| crystal | case | theory | remark | result |
|---|---|---|---|---|
| a 6-atom Fe cluster on Cu(111) | lowest flat-lying form | r2SCAN+rVV10 | - | shortest Fe-Fe distance within the cluster 2.34 Å; shortest distance to a surface Cu atom 2.42 Å; net Bader charge on the cluster 1.05 e; net Hirshfeld spin moment on the cluster 19.1 μB; adhesion energy against the free cluster frozen in this shape (positive if bound) 10.88 eV |
| atomic carbon on the Ni-terminated (100) surface of δ-Ni2Si (lattice axes b < a < c), precovered with 5.7 CO per nm² | slab cell with a surface area of 1.05 nm² | r2SCAN+rVV10//rev-vdW-DF2 | the same calculation in rev-vdW-DF2 missed its lab check on clean surfaces | formation energy (against CH4(g) and H2(g)) 3.07 eV; change in adsorption energy from the clean surface (positive if weaker) 0.52 eV |
| (110)-oriented silicon with hydrogen surface termination outside the reaction site | band of the bend of SiH bonded to three Si (8 modes per cell) at the reacting site after the step SnCl4(g) → SnCl3* + Cl* (at two bonded surface atoms (bare Si and bare Si)), 1.3 nm² per periodic cell | rev-vdW-DF2 | not checked against measurements; the product may have lower forms | infrared intensity (per cell, field normal to the surface) 3.0 km/mol |
| wurtzite Al0.67Sc0.33N(0001) film sandwiched between two Mo(110) electrodes under short-circuit boundary conditions | 8 cation planes thick, ordered alloy with zigzag chains of the rarer cation, bcc Mo strained to fit the film, single domain, with 1/3 O added for each outermost cation at its top interface, polarized away from the top interface | PBEsol on r2SCAN+rVV10 geometries | the same calculation in HSE06 missed its lab check; an interface reacted | electron barrier (interface that the polarization points away from) 1.13 eV; electron barrier (interface that the polarization points toward) 1.14 eV; hole barrier (interface that the polarization points away from) 1.70 eV; hole barrier (interface that the polarization points toward) 1.69 eV |
| gas-phase formation of TiH2(CH3)Cl and SiH3Cl from TiH(CH3)Cl2 and SiH4 via ligand exchange | - | PW6B95-D3(BJ)//ωB97X-D3(BJ) | not checked against measurements | reaction enthalpy at 298 K 121.9 kJ/mol |
| reaction HCOOH* → HCO* + OH* on Ru(10-15) precovered with 1.2 dmpd per nm² | 1.69 nm² cell, dmpd: 2,4-dimethylpentadienyl | rev-vdW-DF2 | this method missed its lab check on clean surfaces' barriers; the clean surface's cell may differ in width | energy of the transition state less that on the clean surface, both relative to the gas 0.09 eV |
| clean (0001)-oriented α-Al2O3 surface | surface Al atom (bonded to 5 O; 1.7 Å below the adsorbate-free surface's top heavy atom) beside the adsorbed product of the step WF5* → WF4* + F* (earlier: WF6 dissociates at its bond to F), coverage 0.73 × 10¹⁴ cm⁻² | r2SCAN ΔSCF on r2SCAN+rVV10 geometries | its lab check passed, but had no case like this; the product may have lower forms | core-level Al 2p3/2 binding-energy shift (relative to the substrate's own line) 0.85 eV; initial-state part of the Al 2p3/2 shift (relative to the substrate's own line) 0.74 eV; final-state (screening) part of the Al 2p3/2 shift (relative to the substrate's own line) 0.11 eV |
| gas-phase reaction Hf(vinyl)(OMe)3 → Hf(OMe)3 + vinyl | - | a collision-limit estimate on PBE0-D3(BJ) | not checked against measurements | log10 of an upper bound on the high-pressure rate constant in s⁻¹ (200 °C) -18.4; log10 of an upper bound on the high-pressure rate constant in s⁻¹ (300 °C) -11.8; log10 of an upper bound on the high-pressure rate constant in s⁻¹ (400 °C) -7.1 |